Calculations on xenotime thulium orthophosphate with r2SCANh yield a highest zone-center phonon frequency with LO-TO splitting of 1214 cm⁻¹.